## Ir₃Mo [#194], +2.4% biaxial strain in the (11-20) plane, other dimensions held
r2SCAN results
DOS near E_F (about ±0.2 eV): 0.623 states/eV per atom
energy relative to the unstrained structure: 42.61 meV atom⁻¹
average in-plane normal stress (+ tensile, − compressive): 18.58 GPa

## RhAlTi₂ [#123]
HSE12 results
DOS near E_F (about ±0.2 eV): 0.652 states/eV per atom
average Fermi velocity: 4.672 10⁵ m/s
elastic stiffness coefficient c11: 161.4 GPa
elastic stiffness coefficient c12: 173.3 GPa
elastic stiffness coefficient c13: 146.4 GPa
elastic stiffness coefficient c33: 248.2 GPa

## PdPt₅ [#65], +3% shear strain between [001] and [100]
LDA results
DOS near E_F (about ±0.2 eV): 1.798 states/eV per atom

## RhLa₂Ca₂ [#123]
optB88-vdW results
DOS near E_F (about ±0.2 eV): 0.966 states/eV per atom

## ordered Zr₀.₅Ti₀.₅N [#164]
r²SCAN-L results
DOS near E_F (about ±0.2 eV): 0.364 states/eV per atom

## BaLaIr [P3m1]
TPSS results
DOS near E_F (about ±0.2 eV): 0.495 states/eV per atom
average Fermi velocity: 3.736 10⁵ m/s

## SnCoLa₂ [#160]
PBEsol+SOC results
DOS near E_F (about ±0.2 eV): 0.960 states/eV per atom

## PbTi₂Zr₂P [#107]
r2SCAN results
DOS near E_F (about ±0.2 eV): 0.757 states/eV per atom

## ordered Mg₀.₅Cd₀.₅MoN₂ [#164]
PBEsol results
DOS near E_F (about ±0.2 eV): 0.091 states/eV per atom

## FeTi₃Co₄ [#229], on the lattice of Co4Mn3Fe
PBEsol results
DOS near E_F (about ±0.2 eV): 1.330 states/eV per atom
spin polarization near the Fermi level: -53.02 %
largest atomic spin magnetic moment: 2.252 μ_B

## nickel diselenide (NiSe₂) [#164], +2.4% biaxial strain in the (0001) plane, other dimensions held
r²SCAN+rVV10 results
DOS near E_F (about ±0.2 eV): 0.456 states/eV per atom
average Fermi velocity: 4.685 10⁵ m/s
energy relative to the unstrained structure: 14.80 meV atom⁻¹
average in-plane normal stress (+ tensile, − compressive): 5.182 GPa

## Pt₆Ge₂S [#189]
r2SCAN results
DOS near E_F (about ±0.2 eV): 0.304 states/eV per atom

## RuSF [#156]
r²SCAN+rVV10+SOC results
DOS near E_F (about ±0.2 eV): 0.453 states/eV per atom
largest atomic spin magnetic moment: 0.629 μ_B
largest magnitude of the atomic orbital moment μ_L: 0.014 μ_B

## Cu₅Sr [#216]
WC results
DOS near E_F (about ±0.2 eV): 0.575 states/eV per atom

## WV [Fd-3m]
HSE06 results
DOS near E_F (about ±0.2 eV): 0.782 states/eV per atom

## Rh₃TiY₂ [#123], on the lattice of Sc2TiRh3
r²SCAN+SOC results
DOS near E_F (about ±0.2 eV): 0.660 states/eV per atom